First-principles data

- Np2CuLiO2Te2 (space group P-4m2): r2SCAN meta-GGA O 2p electron count per atom (filled states) 4.7, VBM-referenced center of mass of the occupied O 2p partial DOS -4.84 eV, Te 5s electron count per atom (filled states) 1.7, VBM-referenced center of mass of the occupied Te 5s partial DOS -11.60 eV, Te 5p electron count per atom (filled states) 4.8, VBM-referenced center of mass of the occupied Te 5p partial DOS -3.13 eV
- KGe2VCl8 (space group P-1): r2SCAN+U+rVV10 minimum germanium–chlorine bond distance d_min 2.24 Å, minimum vanadium–chlorine bond distance d_min 2.35 Å, minimum potassium–chlorine bond distance d_min 3.20 Å
- Ru5TaSc4 (space group P4/mmm): r2SCAN meta-GGA ρ × λ (worst axis) 13.6 ×10⁻¹⁶ Ω m²
- FeSr3O4F (space group I4/mcm): r2SCAN+U incompressibility 94 GPa